DFT-HSE06 predicts that F on O's site next to N on O's site in θ-Al2O3 (C2/m) (charge -1, spin 1/2, on the O site with 3 Al at a mean 1.83 Å and the O site with 4 Al at a mean 1.93 Å, about C1 symmetry, nucleus: O with 3 Al at 1.78 to 1.88 Å, 3.4 Å from the atom with the most spin) (remark: this charge is never the stable one) has an a_iso(¹⁷O) of -95.7 MHz, an anisotropic part b of the ¹⁷O hyperfine interaction (A∥ = a_iso + 2b) of -5.73 MHz, an electric quadrupole interaction constant eQV_zz/h of O-17 of 3.14 MHz, an electric field gradient asymmetry parameter of 0.15, a N↑ − N↓ in the atom's Voronoi cell of 0.062 electrons and a local s-channel spin population (PAW-sphere projection) of 0.010 electrons. DFT-r2SCAN predicts that the Si-vacancy pair (Si_In–V_P) in ZB InP (charge 0, Cs symmetry, local vibrational mode: the 4th highest of 6, in a phonon gap) (remark: its lab check passed, but had no case like this) has a change in harmonic wavenumber when the defect's silicon-28 atom is replaced by silicon-30 of -4.1 cm-1. transition-state theory on ωB97M-V//r2SCAN+rVV10 gives the reaction O-SiHMe(OEt)* + O3 → O-SiH(OEt)(OOOMe)* (oxidant's insertion; following O-H* + SiHMe(OEt)2 → O-SiHMe(OEt)* + EtOH; the grafted Si is bonded to one O of the surface) on α-cristobalite SiO2(101) with 4.9 single silanols per nm² (1.63 nm² cell) (remark: not checked against measurements; a lower path may exist; one determinant describes ozone poorly) a log10 k_ads→TS (k in s⁻¹) at 300 °C of 0.7 and a log10 k_ads→TS (k in s⁻¹) at 400 °C of 2.3. DFT-r2SCAN predicts that an O atom (bonded to 3 In at 2.04 to 2.28 Å) in amorphous indium zinc oxide with an atomic In:Zn ratio of 5:1 (pristine structure from quench run 6) (remark: such values missed their lab check; a learned potential made the glass) has a ¹⁷O NMR quadrupolar coupling parameter C_Q of 4.94 MHz and a quadrupolar asymmetry parameter ηQ of 0.43. DFT-r2SCAN predicts that a Ga atom (bonded to 5 O at 1.87 to 2.34 Å) in Ga2O3 in the amorphous phase (pristine structure from quench run 5) (remark: such values missed their lab check; a learned potential made the glass) has a ⁷¹Ga NMR quadrupolar coupling parameter C_Q of 14.3 MHz and a quadrupolar asymmetry parameter ηQ of 0.30. DFT-r2SCAN predicts that a Ga vacancy near the buried interface between amorphous SiO2 (top) and amorphous InGaZnO4 (bottom) (z = 2.6 Å into amorphous InGaZnO4, with z = 0 at interface 1) (remark: one site in one model; the glass itself may hold the carrier; includes a wider rearrangement of the stack; the same calculation in HSE06 missed its lab check) has a (-1/-3) charge transition level above the a-InGaZnO4 VBM of 0.71 eV. rev-vdW-DF2 predicts that Ni in place of one Si atom in the top plane of the Mo/Si-terminated tetragonal MoSi2(110) surface has a z(Ni) − z(top atoms of clean surface) of 0.12 Å, an off-center displacement of Ni of 0.14 Å, a minimum Ni–Si interatomic distance of 2.57 Å, a minimum Ni–Mo interatomic distance of 2.59 Å, an atoms-in-molecules (AIM) charge of nickel of -0.18 e and a maximum displacement of the host atoms of 0.06 Å. DFT-r2SCAN predicts that an O atom (bonded to 2 Ga and 1 Zn; 3.19 Å from the defect) at an O vacancy (charge 0; the missing O was bonded to 1 In and 2 Ga; nearest metals Ga at 1.8 Å, In at 1.8 Å, Ga at 2.8 Å, Ga at 3.3 Å and Zn at 3.3 Å) in amorphous indium gallium zinc oxide with an atomic ratio of In:Ga:Zn = 1:3:2 (remark: such values missed their lab check; a learned potential made the glass; the sign means little, as η is near 1) has a ¹⁷O NMR quadrupolar coupling parameter C_Q of -3.72 MHz and a quadrupolar asymmetry parameter ηQ of 0.99. DFT-HSE06 predicts that Al on Hf's site next to Ti on Hf's site in HfO2 (Pca21) (in its lowest form at each charge) (remark: not checked against measurements) has a lowest principal elastic dipole moment at charge -1 and EF = Ev (positive sign: defect expands the lattice) of -15.6 eV, a median eigenvalue of Pij for q = -1 and EF = Ev (positive = lattice expansion) of -3.9 eV and a maximum eigenvalue of the elastic dipole tensor Pij for q = -1 and EF = E_VBM (positive = expansive) of 0.6 eV. RPBE//rev-vdW-DF2 gives CHCCH* dissociation into CHC* and CH* on Rh(100) (remark: not checked against measurements) a ΔE_rxn (species adsorbed separately) of -0.68 eV. DFT-r2SCAN predicts that a Zn atom (bonded to 5 O; 2.67 Å from the defect) at an O vacancy (charge 0; the missing O was bonded to 1 In, 1 Ga and 1 Zn; nearest metals In at 1.8 Å, Ga at 2.5 Å, Zn at 2.6 Å, Zn at 2.7 Å and In at 3.3 Å) in amorphous indium gallium zinc oxide with an atomic ratio of In:Ga:Zn = 3:2:1 (remark: not checked against measurements; a learned potential made the glass; it may ionize in a larger cell; with the core hole its sign may differ) has a Zn 1s binding energy shift without final-state effects, relative to the Zn average in the defect-free film of 0.34 eV and an initial-state Zn 1s core-level shift (CLS) from the same atom's binding energy in the pristine structure of 0.13 eV. DFT-HSE06 predicts that the oxygen-vacancy–nitrogen complex near the interface of SiO2-capped GaN(1-100) (z = 0.7 Å into amorphous SiO2, with z = 0 at interface 1) (remark: one site in one model; the defect moves or rebonds away from this site) has a total spin moment in charge state +1 of 0.00 μ_B, a minimum bond length at the N atom (N–O bond), charge state +1 of 1.511 Å and an IAO charge of the N atom, charge state +1 of -0.58 e. LAK ΔSCF on r2SCAN geometries gives an O atom (neighbours Ga at 1.86 Å (which has 4 O), Zn at 1.91 Å (4 O), Zn at 2.00 Å (4 O), Zn at 2.14 Å (5 O); 3.31 Å from the defect) at an O vacancy with one H 3.7 Å away (charge -1; as H on metal; the missing O was bonded to 1 Ga and 3 Zn; the metals nearest to the vacant site are Ga at 1.3 Å, Ga at 1.7 Å, Zn at 2.3 Å, Zn at 3.3 Å and Zn at 3.4 Å) in amorphous indium gallium zinc oxide with an atomic ratio of In:Ga:Zn = 1:3:6 (remark: not checked against measurements; a learned potential made the glass; metals trap two of the electrons, and in HSE06 such forms are almost never as stable as charge +1; without the cell's charged background, about 0.2 eV higher per unit of positive charge) a core-electron binding energy shift ΔCEBE of O 1s from the O mean in the defect-free film of -0.03 eV. DFT-r2SCAN gives an O atom (bonded to 1 In and 2 Ga; 2.43 Å from the defect) at interstitial H (charge -1; as a hydroxyl; nearest metals Ga at 2.3 Å, Ga at 2.5 Å, Ga at 2.6 Å, Ga at 2.7 Å and Ga at 2.9 Å) in amorphous indium gallium oxide with an atomic In:Ga ratio of 1:5 (remark: such values missed their lab check; a learned potential made the glass; metals trap two of the electrons, and in HSE06 such forms are almost never as stable as charge +1; includes a lasting rearrangement of the glass) a ¹⁷O NMR quadrupolar coupling parameter C_Q of 4.70 MHz and a quadrupolar asymmetry parameter ηQ of 0.60. PBE0-D3(BJ)//ωB97X-D3(BJ) gives an intermediate of the gas-phase ligand exchange Mo((CH3)3CN)2(N(CH3)2)2 + AlH(CH3)2 → MoH((CH3)3CN)2(N(CH3)2) + Al(N(CH3)2)(CH3)2 (singlet, with both the old and the new bonds) (remark: not checked against measurements) a ΔH(298 K) relative to separated reactants of -145.0 kJ/mol. binary-encounter-Bethe (BEB) theory on G0W0 levels//ωB97X-D3(BJ) predicts that gaseous GaH2(OEt) (name: ethoxodihydridogallium) (remark: this method missed its lab check) has a maximum total EI cross section of 11.5 Å². r2SCAN molecular dynamics predicts that one impact of a neutral 25 eV H atom on adsorbate-free buckled-dimer Si(100)-p(2×2) surface (normally incident, aimed 1.79 Å from a top-layer Si atom and 0.84 Å from one 1.4 Å deep, substrate temperature 0 K, depths relative to the highest substrate atom, negative above it) (remark: the pseudopotentials make the closest collision's repulsion too low; one trajectory, not a mean) has a projectile depth in the 5.6 fs snapshot of 1.25 Å, a projectile depth in the 6.6 fs snapshot of 1.79 Å, a projectile depth in the 19.1 fs snapshot of 4.38 Å, a projectile depth in the 32.2 fs snapshot of 3.45 Å, a projectile depth in the 35.6 fs snapshot of 3.86 Å and a projectile depth in the 45.7 fs snapshot of 0.91 Å. DFT-PBEsol predicts that Co_6/GaN(10-10) (clean surface) (lowest-energy structure found, unreacted with the surface) (remark: the same calculation in r2SCAN+rVV10 missed its lab check; the intact adatom is only metastable; the flat form isn't level) has a −E_form per atom of the adsorbed cluster, relative to isolated adatoms (positive = stable) of 1.08 eV and a detachment energy of one atom to an isolated adatom of 1.32 eV. DFT-r2SCAN predicts that a Σ5 (310)[001] symmetric tilt boundary in fcc Cu containing interstitial O (one O per 0.20 nm² of grain boundary, 0 K tensile test along the boundary normal without Poisson contraction, 40-site bicrystal, smallest width 3.6 Å, boundary separation 12 Å, strain referenced to the pristine bicrystal length, tensile positive) has a tensile stress at 0% strain of -7.2 GPa, a tensile stress at 3% strain of -0.9 GPa, a tensile stress at 6% strain of 4.3 GPa, a tensile stress at 9% strain of 8.4 GPa and a tensile stress at 12% strain of 10.6 GPa. r2SCAN+rVV10 predicts that MeOH adsorbed on bare IrO2(110) (coverage 0.83 per nm², intact) (remark: the thin slab distorts) has a net Bader charge of the adsorbate of 0.16 e and a work function change upon adsorption of -0.55 eV. DFT (LDA) predicts that parallel bilayer WSi2N4, AbBcBbA BcCaCcB → AbBcBbA CaAbAaC sliding (under -2% biaxial strain, stacking listed bottom to top, anions in uppercase) (remark: not checked against measurements; the LDA lacks long-range dispersion) has an interlayer binding energy of 9.14 meV/Å². optB86b-vdW on r2SCAN geometries gives a Sn interstitial (Sn_i) in HfN (Fm-3m, No. 225) (remark: not checked against measurements; it pushes an atom of N off its site) a heat of solution of Sn from bulk tin of 12.97 eV. PW6B95-D3(BJ)//ωB97X-D3(BJ) gives the reactant complex of the gas-phase oxidative addition Ru(Me-amd)2(CO) + CH3CH2I → Ru(Me-amd)2(C2H5)I(CO) (singlet; Me-amd: N,N'-dimethylacetamidinate) (remark: not checked against measurements) a ΔH(298 K) relative to separated reactants of -66.8 kJ/mol. DFT-r2SCAN gives Ca replacing Sr (Ca_Sr) in cubic O3SrTi a QTAIM charge of the Ca atom with the defect in the +2 charge state of 1.63 e and a QTAIM charge of the Ca atom with the defect in the 0 charge state of 1.64 e.